C15 Al2Sc (#227) / SCAN / cell volume per atom: 18 Å3/atom